First-principles data

Within GGA-PBEsol, Ni3CdInS2 in R-3m is found to have a volume of 15.6 Å³ per atom.
Within a learned potential, Li2BeSi in R-3m (pair: Be Si) is found to have a lowest antisite-pair formation energy from a machine-learning interatomic potential of 1.25 eV and a relative energy of the lowest alternative ordering in a small cell (MLIP) of -9 meV atom⁻¹.